Computed values

1. wurtzite AlN (P63mc), In on Al's site, with the pure elements as reservoirs: r²SCAN with HSE06 band edges (remark: not checked against measurements) formation energy with Fermi level in mid gap 3.70 eV, most stable charge with Fermi level in mid gap 0.00 e
2. free pair of neutral calcium and ruthenium atoms, lowest potential curve found, separated-atom asymptote set to zero: scalar-relativistic Hartree-Fock (remark: not checked against measurements) interaction energy (0.25 Å apart) 9238.6 eV, interaction energy (0.3 Å apart) 6158.4 eV, interaction energy (0.35 Å apart) 4192.0 eV, interaction energy (0.4 Å apart) 2912.6 eV, interaction energy (0.45 Å apart) 2095.0 eV, interaction energy (0.5 Å apart) 1546.2 eV
3. a-Al2O3 (7.2 OH/nm²), MoOCl4 adsorbed on a full inhibitor layer of (dimethylamino)trimethylsilane (bound by SiMe3(NMe2) + H* → SiC3H9* + C2H7N; 2.7 per nm²), cell footprint 1.11 nm²: r²SCAN+rVV10 (remark: not checked against measurements; one patch of a glass that a learned potential made; the slab has a lower form) molecular adsorption energy (negative if bound) -0.72 eV
4. copper atom replacing sulfur in a free-standing 2H-MoS2 monolayer: r²SCAN+rVV10 (remark: not checked against measurements) formation energy when neutral (from fcc Cu and α-S) 3.80 eV
5. GeH(GeH3)(OH)-H oxidation at the Ge-H bond (Ge cluster model, oxidant: HO2⁻, solvent: water), stepwise oxidative pathway, 1 M etchant, 3 added explicit waters: ωB97M-V/C-PCM//B3LYP-D4 (remark: this method missed its lab check; no saddle was found, so a constrained structure stands in for it) Gibbs energy of the first transition state relative to the separated reactants (Ge-O forms, 25 °C) 30.5 kJ/mol
6. amorphous In-Ga-Zn oxide (In:Ga:Zn = 2:1:1), In atom (bonded to 5 O; 3.53 Å from the defect) at an O vacancy (charge +2; the missing O was bonded to 2 In and 1 Zn; nearest metals In at 2.2 Å, Zn at 2.4 Å, In at 2.4 Å, In at 3.1 Å and Zn at 3.2 Å): HSE06 on r²SCAN geometries (remark: such values missed their lab check, which had only other elements; a learned potential made the glass; the sign means little, as η is near 1) quadrupole coupling C_Q of ¹¹⁵In -328 MHz
7. amorphous indium gallium zinc oxide with an atomic ratio of In:Ga:Zn = 1:4:1, In atom (neighbours O at 2.06, 2.11, 2.14, 2.20 and 2.24 Å; nearest metal Zn at 2.94 Å; 4.86 Å from the defect) at an O vacancy (charge +1; the missing O was bonded to 1 In and 2 Ga; nearest metals Ga at 1.5 Å, Ga at 1.8 Å, In at 2.2 Å, Ga at 3.4 Å and In at 3.4 Å): LAK on r²SCAN geometries (remark: not checked against measurements; a learned potential made the glass; the isotropic part lacks core polarization; this form is never the stable one in HSE06) isotropic ¹¹⁵In hyperfine coupling 39.6 MHz, principal ¹¹⁵In hyperfine value (smallest in size) 37.3 MHz, principal ¹¹⁵In hyperfine value (middle in size) 37.8 MHz, principal ¹¹⁵In hyperfine value (largest in size) 43.7 MHz
8. CH3CH(CH3)NC* → CH3CH(CH2)NC* + H* on Ni(111): optB88-vdW//rev-vdW-DF2 (remark: the same calculation in rev-vdW-DF2 missed its lab check) activation barrier from the adsorbed reactant 1.03 eV
9. gaseous Al(NMe2)3, name: tris(dimethylamido)aluminium: PBE0-D3(BJ)//ωB97X-D3(BJ) (remark: not checked against measurements) adiabatic ionization energy 7.37 eV
10. the reaction cyclo[C(C(C)(CH2))CCC(CH3)(O)CHCH]* + O* → cyclo[C(C(C)(CH))CCC(CH3)(O)CHCH]* + OH* on Ru(10-11): rev-vdW-DF2 (remark: not checked against measurements) reaction energy (each species adsorbed separately) 0.68 eV
11. NiCaH3 (Pm-3m), DFT-r2SCAN optimised crystal structure: r2SCAN product ρλ of resistivity and mean free path (constant mean free path) 13.4 ×10⁻¹⁶ Ω m²
12. the gas-phase dissociation MnF3 → MnF2 + F: r²SCAN-D4//ωB97X-D3(BJ) (remark: not checked against measurements) bond dissociation energy at 0 K 3.61 eV
13. 4H-SiC (P63mc), vanadium atom occupying a Si lattice site, 2a site, CN = 4 (C), d_avg = 1.88 Å: DD-RSH-CAM (remark: this method missed its lab check on levels) emission width at 300 K (hole capture at charge -1) 0.47 eV
14. amorphous indium gallium zinc oxide with an atomic ratio of In:Ga:Zn = 1:1:2, Ga atom (neighbours O at 1.85, 1.86 and 1.88 Å; H at 1.70 Å; nearest metal Ga at 3.14 Å; 1.7 Å from the defect) at an O vacancy holding one H (charge +1; as H on metal; the missing O was bonded to 2 Ga and 1 Zn; nearest metals Ga at 1.8 Å, Ga at 2.1 Å, Ga at 3.2 Å, Zn at 3.4 Å and Zn at 3.4 Å): r2SCAN (remark: not checked against measurements; a learned potential made the glass; includes a lasting rearrangement of the glass; without the cell's charged background, about 0.2 eV higher per unit of positive charge; with the core hole its sign may differ) initial-state Ga 1s binding-energy shift (relative to its element's mean in the defect-free film) 0.76 eV, initial-state Ga 1s binding-energy shift (relative to the same atom without the defect) 0.56 eV
15. amorphous In-Ga-Zn oxide (In:Ga:Zn = 1:2:1), O atom (bonded to 2 Ga and 1 Zn at 1.87 to 2.03 Å), defect-free, quenched sample 3: r2SCAN (remark: such values missed their lab check; a learned potential made the glass) quadrupole coupling C_Q of ¹⁷O 4.71 MHz, field-gradient asymmetry η 0.43
16. L12 ScAl3, point defect Mo_Al: r2SCAN (remark: not checked against measurements) lowest principal value of the elastic dipole (positive if it expands the crystal) -0.2 eV, middle principal value of the elastic dipole (positive if it expands the crystal) -0.2 eV, highest principal value of the elastic dipole (positive if it expands the crystal) 4.9 eV